Simulation summary

Ru3Rh2Al5 in P2/m; DFT (r2SCAN); mean distance from the Rh site to its 14 nearest neighbours: 2.757 Å